* Zn2Rh4TiMg [P4/mmm], neutral zinc monovacancy (site 2 of 2), 32 atoms per supercell, pure elements as reference: r2SCAN meta-GGA defect formation enthalpy ΔHf 3.1 eV
* Pd5CuIn2 [Pbam], neutral In vacancy, 32-atom cell, from the pure elements: r²SCAN+SOC (remark: doubtful: it includes the strain energy of another functional's geometry) defect formation enthalpy ΔHf 3.2 eV
* 6R-CaSi2, neutral interstitial hydrogen atom, in the silicon-rich limit, using a cell of 24 atoms: revTPSS (remark: doubtful: it includes the strain energy of another functional's geometry) defect formation enthalpy ΔHf 0.3 eV
* Pb4S3Se [Fmm2], neutral selenium monovacancy, 32 atoms per supercell, pure elements as reference: r²SCAN+rVV10 (remark: doubtful: it includes the strain energy of another functional's geometry) defect formation enthalpy ΔHf 2.6 eV